{"formula": "θ-CuAl2 (101)[010] symmetric tilt grain boundary with S replacing Al", "case": "1.08 solute atoms/nm²", "xc": "PBEsol + Landauer transport", "remark": "the same calculation in r2SCAN missed its lab check on pure metals' clean boundaries; a lower structure of the clean boundary exists; may not be converged", "additional specific resistance due to the solute [fΩ m²]": 0.065, "RA [fΩ m²]": 0.702, "average reflection probability R [%]": 41.5, "ballistic Landauer conductance per unit area [×10¹⁵ S/m²]": 0.5915}
{"formula": "Ta vacancy in a stack of monoclinic HfO2(001) between TaC(001) electrodes", "case": "outermost electrode layer at interface 1, site coordinated by 5 C + 1 O, 7.5×10¹³ cm⁻²", "xc": "LAK", "remark": "one site in one model; not checked against measurements", "formation energy at the electrode's Fermi level (against bcc Ta) [eV]": 3.39}